At the r2SCAN-D4/SMD//B3LYP-D4 level, the aqueous cleavage of the B-O bond of B(OH)F-OSi(OH)3 (a cluster model of borosilicate glass) by HF with H3PO4 (3 further explicit waters, etchant at 1 mol/L, its parts already together, associative path) (remark: this method missed its lab check; rough, as its top isn't a saddle) shows a ΔG‡(25 °C, largest rise from reactants or any earlier minimum) of 50.0 kJ mol⁻¹ and a base-10 logarithm of the per-bond Eyring rate in s⁻¹ at 25 °C and a pre-associated etchant concentration of 1 mol L⁻¹ of 4.0. At the PBE0-D3(BJ)/SMD//B3LYP-D4 level, the aqueous cleavage of the Si-O bond of Si(OSiH3)2(CH3)-OSiH3 (a cluster model of a low-k organosilicate) by water (helped by acetic acid) (3 additional explicit H₂O, etchant at 1 mol L⁻¹, associative reaction path) (remark: this method missed its lab check) shows a ΔG‡(25 °C, largest rise from reactants or any earlier minimum) of 91.1 kJ mol⁻¹ and a log10 of the Eyring rate constant per bond (s⁻¹) at 25 °C and 1 M etchant of -3.2. At the ωB97M-V/SMD//B3LYP-D4 level, the aqueous cleavage of the Ta-O bond of TaO(OH)2-OTaO(OH)2 (a cluster model of Ta2O5) by acid hydrolysis with H3O⁺ (6 further explicit waters, etchant at 1 mol/L, hydrolysis) (remark: this method missed its lab check; the metal has fewer neighbors than in many solids, so may react far more easily than its film; the metal may hold too few waters; ωB97M-V's barriers on metals are below measured ones; forms with a further bridge, which can be much lower, were left out) shows a ΔG‡(25 °C, largest rise from reactants or any earlier minimum) of 66.2 kJ mol⁻¹ and a log10 of the Eyring rate constant per bond (s⁻¹) at 25 °C and 1 M etchant of 1.2. At the r2SCAN-D4/SMD//B3LYP-D4 level, the aqueous-phase oxidation of Zn(OH)(H₂O)₂-SeH (a model cluster for ZnSe) with Br₂ at the Zn-Se bond (3 addl. explicit H2O, 1 M etchant, alt. path (not lowest found), stepwise oxidation) (remark: this method missed its lab check; rough, as a constrained structure stands in for a saddle; the vibrations don't confirm a saddle; the metal has fewer neighbors than in many solids, so may react far more easily than its film; the metal may hold too few waters; ωB97M-V's barriers on metals are below measured ones) shows a ΔG‡(25 °C, largest rise from reactants or any earlier minimum) of 22.9 kJ mol⁻¹.